crystal; system; method; remark; initial-state oxygen 1s core-electron binding energy minus its mean value in the film without defects [eV]; initial-state oxygen 1s core-electron binding energy minus that of the same atom without the defect [eV]
a-InGaO (In:Ga = 2:1); "O atom (bonded to 3 In and 1 Ga; 2.87 Å from the defect) at an O vacancy with one H 4.3 Å away (charge -1; as H on metal; the missing O was bonded to 2 In and 1 Ga; the metals nearest to the vacant site are In at 1.8 Å, In at 2.0 Å, In at 2.2 Å, In at 2.3 Å and In at 3.8 Å)"; DFT (r2SCAN); "not checked against measurements; a learned potential made the glass; it may ionize in a larger cell; metals trap two of the electrons, and in HSE06 such forms are almost never as stable as charge +1; without the cell's charged background, about 0.2 eV higher per unit of positive charge; with the core hole its sign may differ"; 0.07; -0.06